Simulation summary

| Crystal | Space group | Theory | Electron band mass [m_0] |
|---|---|---|---|
| Sc6AlN7 | I4/mmm | r2SCAN meta-GGA | 0.24 |
| AgLi2LaP2 | No. 164 | r2SCAN meta-GGA | 0.23 |
| ordered Mg1.5Zn0.5TiO4 | No. 166 | r2SCAN+D3(BJ) | 4.25 |
| lanthanum oxytelluride (La2O2Te) | No. 164 | PBEsol+SOC | 0.69 |
| Rb2TlInO4 | No. 10 | r2SCAN+D3(BJ)-ATM | 0.31 |
| CaIn2Se4 | Fd-3m | r2SCAN+D3(BJ)-ATM | 0.17 |
| RbSnSb | No. 156 | r2SCAN meta-GGA | 0.12 |
| Mg5OSe4 | No. 71 | r2SCAN meta-GGA | 0.22 |